{"formula": "ScZr2Pt", "sg": "Immm", "xc": "r²SCAN", "bulk resistivity times mean free path along the axis where the product is largest [×10⁻¹⁶ Ω m²]": 39.0}
{"formula": "V3Ba2F10", "sg": "No. 12", "xc": "r2SCAN+U", "modulus of rigidity [GPa]": 27.8, "E-modulus [GPa]": 73.9, "Poisson's ratio σ": 0.33, "volumetric mass density [g/cm^3]": 4.83, "bulk modulus (K) [GPa]": 70.7, "universal anisotropy": 0.30}
{"formula": "Sn2Sc4N", "sg": "No. 139", "xc": "r²SCAN", "computed energy band gap [eV]": 0.00}
{"formula": "ScY2Sb3", "sg": "No. 12", "xc": "r2SCAN+rVV10", "C11 [GPa]": 119, "C12 [GPa]": 34.8, "C13 [GPa]": 48.4, "C22 [GPa]": 119, "C23 [GPa]": 48.5, "C33 [GPa]": 105}